DFT results

r²SCAN+rVV10 gives the (001) surface plane of H₄N₄TcV in Pm a surface energy of 0.23 J/m².

Boltzmann equation in PET-MAD, on a structure that the potential relaxed and DFT didn't gives BeGa2GeP4 in I-4 (temperature: 300) a mean lattice thermal conductivity at 300 K by the Boltzmann equation in a learned potential of 40.56 W/(m K), a lattice thermal conductivity in its best direction at 300 K by the Boltzmann equation in a learned potential of 42.79 W/(m K), a lattice thermal conductivity in its worst direction at 300 K by the Boltzmann equation in a learned potential of 36.10 W/(m K), a ratio of the best direction's lattice thermal conductivity to the worst's at 300 K by the Boltzmann equation in a learned potential of 1.19, a mean lattice thermal conductivity with one isotope of each element at 300 K by the Boltzmann equation in a learned potential of 43.35 W/(m K) and a mean width of the phonons, as a share of their frequency, at 300 K by the Boltzmann equation in a learned potential of 0.35 %.

r²SCAN+rVV10 predicts that F₄O₅Sb₃ in C2/c has a density of 5.43 g/cm³, an energy above competing phases of 122 meV/atom, a cohesive energy of 3.97 eV/atom and a states at Fermi level of 0.11 per eV per atom.

Boltzmann equation in the hybrid HSE06 gives gallium phosphide in P4₂/mnm a share of the lattice thermal conductivity that is tunnelling between modes at 300 K by the Boltzmann equation in HSE06 of 0.15 %, a ratio of the best direction's lattice thermal conductivity to the worst's at 300 K by the Boltzmann equation in HSE06 of 1.38, a lattice thermal conductivity in its worst direction at 300 K by the Boltzmann equation in HSE06 of 51.49 W/(m K), a mean width of the phonons, as a share of their frequency, at 300 K by the Boltzmann equation in HSE06 of 0.65 % and a mean lattice thermal conductivity in HSE06 at 300 K of 58.0 W/(m K). When GaP (F-43m) is measured, the thermal conductivity is 110 W/(m K) (300 K).

r2SCAN gives Si2ON2 in Pbcn a net magnetic moment of 0.00 μB per atom.

rev-vdW-DF2 gives Bi₂I₃PTe₃ in P31m a density of 6.21 g/cm³ and an energy above competing phases of 46 meV/atom.

r2SCAN predicts that Al2C in R-3m has a density of 2.76 g/cm³, an energy above competing phases of 143 meV/atom, a cohesive energy of 4.96 eV/atom and a states at Fermi level of 0.16 per eV per atom.

r²SCAN+rVV10 gives Al₂DyNi in Cmcm (remark: 4f levels left out) a calculated band gap of 0.00 eV.